Calculated properties

When orthorhombic LuHfNO2 (#74) is calculated with DFT-PBEsol (remark: doubtful: two programs disagree under PBEsol), the E_form is -2.80 eV atom⁻¹.

When fcc Fe (#225) (uniaxially strained by -1.5% along [110]) is calculated with LDA (VWN), the N(E) within ~0.2 eV of EF is 1.163 states/eV per atom, the mean carrier speed at the Fermi energy is 3.295 10⁵ m/s, the DOS spin polarization near EF is -17.70 % and the largest atomic spin magnetic moment is 2.432 μB. In the lab, unstrained Fe (γ (fcc), Fm-3m) shows an ordered moment of 0.7 μB (for Fe, approximate, metastable γ-Fe at low temperature).

When chalcopyrite CdSnAs2 ((110) biaxial strain, ε = -0.75%) is calculated with DFT-HSE06, the theoretical bandgap is 0.31 eV. Experiment gives unstrained CdSnAs2 (chalcopyrite, I-42d) a band gap of 0.26 eV (298 K).

We ran MS1 on tetragonal RuRhNi3Al5 (#99) and found that its cell volume per atom is 12.4 Å^3/atom.

When orthorhombic Zn4SSe3 (#31) is calculated with DFT (LDA) (remark: doubtful: it includes the strain energy of another functional's geometry), the E_form is -0.70 eV atom⁻¹.

We ran DFT (LDA) on monoclinic Sc3BiSeS5 (#11) (remark: doubtful: it includes the strain energy of another functional's geometry) and found that its E_form is -1.70 eV atom⁻¹.

When NaGaTe2 (P-4m2) (+0.5% biaxial strain in the (001) plane) is calculated with vdW-DF-C09, the theoretical minimum direct band gap is 0.373 eV.

When cubic Ti3InN (#221) ((111) biaxial strain, ε = +2.4%) is calculated with HSEsol, the theoretical bandgap is 0.00 eV.

When tetragonal CuIn2S4 (#82) is calculated with DFT-r2SCAN (remark: doubtful: it includes the strain energy of another functional's geometry), the E_form is -0.54 eV atom⁻¹.

When Mg3BN3 (P4/mmm) is calculated with evGW0@r²SCAN, the theoretical bandgap is 1.95 eV.

When tetragonal Pd2AgSn (#123) is calculated with DFT-PBEsol, the cell volume per atom is 16.4 Å^3/atom.

We ran rVV10 on trigonal TiWS2Se2 (#164) and found that its theoretical bandgap is 0.00 eV.